Simulation summary

According to r²SCAN, Y2OS2 (space group No. 14) has a shear modulus of 46.5 GPa, an elastic modulus of 120 GPa, a transverse contraction ratio of 0.29, a crystallographic density D_x of 4.43 g/cm3, a bulk modulus −V(∂P/∂V) of 95.2 GPa and an A^U of 0.22.
According to r²SCAN, W2RhB2 (space group No. 71) has a shear modulus of 182 GPa, an elastic modulus of 463 GPa, a transverse contraction ratio of 0.27, a crystallographic density D_x of 14.7 g/cm3, a bulk modulus −V(∂P/∂V) of 339 GPa and an A^U of 0.47.
According to r²SCAN, Ti4VGa5 (space group No. 123) has a shear modulus of 78.5 GPa, an elastic modulus of 194 GPa, a transverse contraction ratio of 0.23, a crystallographic density D_x of 6.45 g/cm3, a bulk modulus −V(∂P/∂V) of 121 GPa and an A^U of 0.78.
According to r²SCAN, BaSrHfSnO6 (space group No. 216) has a shear modulus of 103 GPa, an elastic modulus of 257 GPa, a transverse contraction ratio of 0.25, a crystallographic density D_x of 7.33 g/cm3, a bulk modulus −V(∂P/∂V) of 169 GPa and an A^U of 0.04.
According to r²SCAN, Y3Mg3IrPdCu (space group No. 174) has a shear modulus of 24.8 GPa, an elastic modulus of 67.1 GPa, a transverse contraction ratio of 0.35, a crystallographic density D_x of 6.14 g/cm3, a bulk modulus −V(∂P/∂V) of 76.0 GPa and an A^U of 0.46.
According to r²SCAN, YMg8Ni4 (space group No. 139) has a shear modulus of 31.3 GPa, an elastic modulus of 81.7 GPa, a transverse contraction ratio of 0.31, a crystallographic density D_x of 3.81 g/cm3, a bulk modulus −V(∂P/∂V) of 70.4 GPa and an A^U of 1.5.
At the r²SCAN level, CsTe2O6 (space group Fd-3m) shows a shear modulus of 60.6 GPa, an elastic modulus of 156 GPa, a transverse contraction ratio of 0.28, a crystallographic density D_x of 5.64 g/cm3, a bulk modulus −V(∂P/∂V) of 120 GPa and an A^U of 0.09.
According to r²SCAN+U+rVV10, CsMo3Br3Cl4 (space group No. 163) has a shear modulus of 6.7 GPa, an elastic modulus of 17.3 GPa, a transverse contraction ratio of 0.30, a crystallographic density D_x of 4.17 g/cm3, a bulk modulus −V(∂P/∂V) of 14.7 GPa and an A^U of 1.6.
According to r²SCAN, Ti8ON3 (space group No. 12) has a shear modulus of 82.9 GPa, an elastic modulus of 217 GPa, a transverse contraction ratio of 0.31, a crystallographic density D_x of 4.97 g/cm3, a bulk modulus −V(∂P/∂V) of 191 GPa and an A^U of 6.1.
According to r²SCAN, Ir2TiSi (space group No. 63) has a shear modulus of 99.4 GPa, an elastic modulus of 263 GPa, a transverse contraction ratio of 0.32, a crystallographic density D_x of 13.5 g/cm3, a bulk modulus −V(∂P/∂V) of 243 GPa and an A^U of 0.13.
At the r²SCAN level, SrCrCuAs2 (space group No. 119) shows a shear modulus of 25.8 GPa, an elastic modulus of 68.0 GPa, a transverse contraction ratio of 0.32, a crystallographic density D_x of 5.71 g/cm3, a bulk modulus −V(∂P/∂V) of 61.0 GPa and an A^U of 0.51.
At the r²SCAN level, LaCo6Si4 (space group No. 187) shows a shear modulus of 105 GPa, an elastic modulus of 261 GPa, a transverse contraction ratio of 0.25, a crystallographic density D_x of 7.23 g/cm3, a bulk modulus −V(∂P/∂V) of 171 GPa and an A^U of 0.05.
At the r²SCAN level, CrV2Te3Se (space group Cm) shows a shear modulus of 36.2 GPa, an elastic modulus of 90.7 GPa, a transverse contraction ratio of 0.25, a crystallographic density D_x of 6.22 g/cm3, a bulk modulus −V(∂P/∂V) of 60.5 GPa and an A^U of 0.44.
At the r²SCAN level, Ba2PdAu3Al4 (space group P-4m2) shows a shear modulus of 20.8 GPa, an elastic modulus of 56.7 GPa, a transverse contraction ratio of 0.36, a crystallographic density D_x of 8.02 g/cm3, a bulk modulus −V(∂P/∂V) of 69.1 GPa and an A^U of 1.1.
According to r²SCAN, IrGa2Al (space group No. 63) has a shear modulus of 28.7 GPa, an elastic modulus of 80.2 GPa, a transverse contraction ratio of 0.40, a crystallographic density D_x of 9.35 g/cm3, a bulk modulus −V(∂P/∂V) of 120 GPa and an A^U of 12.
According to r²SCAN, Mg2Pd2Pt3 (space group No. 12) has a shear modulus of 60.4 GPa, an elastic modulus of 161 GPa, a transverse contraction ratio of 0.34, a crystallographic density D_x of 13.1 g/cm3, a bulk modulus −V(∂P/∂V) of 164 GPa and an A^U of 0.90.